DFT results

tetragonal TeO₂ (101) on trigonal Se (101̄0) was studied in r2SCAN+rVV10, where its work of separation W_sep equals 0.27 J m-2, its minimum interfacial distance equals 2.89 Å and its dipole-induced potential shift at the interface equals 0.18 eV.
orthorhombic Co₂Si (001) on monoclinic Al₂O₃ (100) was studied in r2SCAN+rVV10 (remark: this method failed a lab check: work of separation), where its work of separation W_sep equals 0.65 J m-2.
Within r2SCAN+rVV10, cubic SrPd₂ (100) on cubic YP (100) is found to have a work of separation W_sep of 1.82 J m-2, a minimum interfacial distance of 2.67 Å and a contact potential of -0.16 eV.
Within r2SCAN+rVV10, Pa-3 PdAs2(111) on P63/mmc WS2(0001) (remark: this method failed a lab check: work of separation) is found to have a work of separation W_sep of 0.59 J m-2.